Crystal	Space group	Case	Theory	Remark	Result	experiment
Ca₃RhCu	P2₁/m, monoclinic	under biaxial strain of +1.6% in the (100) plane, other dimensions fixed	DFT-PBEsol	-	strain energy 3.460 meV atom⁻¹; average of the two in-plane principal stresses (tension taken as positive) 1.634 GPa	-
TlYbSe2	P63/mmc	-	PBE0	4f levels left out	calculated E_gap 2.14 eV	-
Fe₅RhPt₂	I4/mmm, tetragonal	-	DFT-PBEsol	-	formation energy per atom -0.08 eV per atom	-
KHgN₃O₆	R3, rhombohedral	-	hybrid DFT (HSE06)	-	volume 15.0 Å³ per atom	-
C₂N₂S₂Se	Pnma, orthorhombic	P = 1.5 GPa	evGW0@PBEsol	-	calculated E_gap 3.95 eV	-
HfZr₄N₅	I4/mmm, tetragonal	(001) biaxial strain, ε = -2.4%	DFT (LDA)	-	calculated E_gap 0.00 eV	-
SrTaH₇	P2₁/m, monoclinic	-	PET-OMat-S (machine-learned potential)	-	volume 9.9 Å³ per atom	-
orthorhombic barium titanate	-	under +5.4% shear between [001] and [010]	TASK	doubtful	conduction-band effective mass 0.78 m₀	unstrained BaTiO3 (P4mm): electron mass = 6.5 m_e
GdCuSTe	R3̄m, rhombohedral	-	DFT-PBEsol	-	volume 23.1 Å³ per atom	-
C₁₄H₂₀CuF₁₂N₂O₂	P2/c, monoclinic	-	PBEsol+D3	-	maximum site-projected spin moment 0.541 Bohr magnetons	-
SrAu2SiS4	I222	-	PET-MAD-S 1.6 (machine-learned potential)	-	shear modulus (VRH average) 10.49 GPa; isotropic Young's modulus in the Voigt–Reuss–Hill (VRH) scheme 28.32 GPa; ν_VRH 0.349; longitudinal sound velocity vl (polycrystalline) 2.846 km/s; vt (polycrystal) 1.369 km/s; elastic Debye temperature θD 159.6 K	-
Ti₃Mo₄	I4/mmm, tetragonal	under biaxial strain of +1.6% in the (001) plane, other dimensions fixed	MS-PBEl	-	density of states N(E) averaged over approximately EF ± 0.2 eV 1.059 states/eV per atom	-
SrPtF₆	Fm3̄m, cubic	(001) biaxial strain, ε = +4.5%	DFT-PBEsol	-	calculated lowest direct bandgap 2.413 eV	-
CoRh₃As₄S₄	R3, rhombohedral	-	hybrid DFT (HSE06)	doubtful	conduction-band effective mass 0.54 m₀	-
Ru₂Ir₉Co	P4/mmm, tetragonal	(100) biaxial strain, ε = -1%	DFT (r2SCAN)	doubtful	maximum site-projected spin moment 1.868 Bohr magnetons	-
Pd₃Au₂Sn₃	R3̄m, rhombohedral	-	hybrid DFT (HSE06)	-	incompressibility 109 GPa	-
Ti3V3MoCo	Fmm2	-	hybrid DFT (HSE06)	-	density of states N(E) averaged over approximately EF ± 0.4 eV 0.790 states/eV per atom	-
Ni₂CuAgIn₂	Amm2, orthorhombic	-	MACE-MPA-0 (machine-learned potential)	-	volume 18.0 Å³ per atom	-
MgPd₃Cu₂	P3̄m1, trigonal	-	rSCAN	-	volume 13.9 Å³ per atom	-
brookite titanium dioxide	Pbca, orthorhombic	under +1.8% shear between [001] and [100]	DFT (r2SCAN)	-	mean distance to the closest neighbouring atom 1.889 angstrom; smallest first-neighbour distance of titanium 1.868 angstrom; maximum distance from Ti to its first-shell neighbors 2.066 angstrom	-
CoGaGe	Pnma	-2.25% biaxial strain in the (001) plane, other dimensions held	DFT (r2SCAN)	-	mean distance to the closest neighbouring atom 2.341 angstrom; smallest first-neighbour distance of cobalt 2.326 angstrom; maximum distance from Co to its first-shell neighbors 2.619 angstrom	-
Sr₂HfPtO₆	C2/m, monoclinic	-	MACE-MPA-0 (machine-learned potential)	-	shear modulus (VRH average) 61.89 GPa; isotropic Young's modulus in the Voigt–Reuss–Hill (VRH) scheme 164.3 GPa; ν_VRH 0.328; longitudinal sound velocity vl (polycrystalline) 5.481 km/s; vt (polycrystal) 2.775 km/s; elastic Debye temperature θD 390.7 K	-
Mo₇Co₆	R3̄m, rhombohedral	-	MACE-MPA-0 (machine-learned potential)	-	volume 13.0 Å³ per atom	-
CoNi₅Ge₃	Amm2, orthorhombic	-	DFT (r2SCAN)	-	magnetic moment per atom 0.12 μB/atom	-